First-principles data

r²SCAN molecular dynamics gives the recoil ejection of SiHF from the surface of Si0.5Ge0.5(100)-(2×1), with one H on each dimer atom, then modified (added HF: 0.8 per nm²) (kick along the outward normal to the group SiHF as a whole, which has 2 Si-Si bonds to the surface and whose Si lies 1.47 Å below the highest atom, 1.22 nm² cell at 0 K, one trajectory after a recoil of 7.019 eV) a normal translational energy of SiHF at t = 10.3 fs of 6.12 eV, a normal translational energy of SiHF at t = 20.8 fs of 4.51 eV, a normal translational energy of SiHF at t = 34.3 fs of 2.75 eV, a normal translational energy of SiHF at t = 52.3 fs of 1.22 eV, a normal translational energy of SiHF at t = 79.3 fs of 0.56 eV and a normal translational energy of SiHF at t = 115.3 fs of 0.48 eV.